{"compound": "tetragonal InPO4(100) surface", "space_group": "#82", "system": "t_film = 7.8 Å", "method": "HSE12s", "electron affinity [eV]": 4.37}
{"compound": "hexagonal Ca5P3H", "space_group": "#193", "system": "neutral calcium vacancy (VCa) (5-fold site), 36-atom supercell, referenced to the pure elements", "method": "r²SCAN+D3(BJ)", "formation energy [eV]": 4.20}
{"compound": "orthorhombic NiCuAl(010) surface", "space_group": "#63", "system": "t_film = 5.9 Å", "method": "HSEsol", "remark": "doubtful", "density of states within about 0.2 eV of the Fermi level [states/eV per atom]": 0.330}
{"compound": "trigonal Pt4Cu3Al3(11-20) surface", "space_group": "#156", "system": "t_film = 4.2 Å", "method": "r²SCAN+SOC", "remark": "doubtful: it includes the strain energy of another functional's geometry", "surface energy [J/m²]": 1.48}